cubic Sr₄Bi₆O₁₉ (No. 197) was studied in hybrid DFT (HSE06), where its calculated band gap equals 1.5 eV.
rhombohedral Zn₈Sc₁₅GaO₃₂ (No. 166) (spin-restricted) was studied in hybrid DFT (HSE06), where its calculated band gap equals 5.0 eV.